{"formula": "InP", "case": "diffusion of the Be(In)-V(In) complex, path: the lowest for long-range travel, charge -4", "xc": "DFT (r2SCAN)", "remark": "the pair may not be bound; this method missed its lab check", "minimum eigenvalue of ΔPij = Pij(saddle) − ⟨Pij(ground state)⟩, averaged over orientations, P being the elastic dipole tensor (positive for expansion) [eV]": -0.4, "intermediate principal value of the saddle-point elastic dipole tensor relative to the orientation-averaged ground state (positive = expansive) [eV]": 3.2, "max. principal value of the migration dipole tensor, transition state minus orientational average of the ground state (> 0 for expansion) [eV]": 8.4}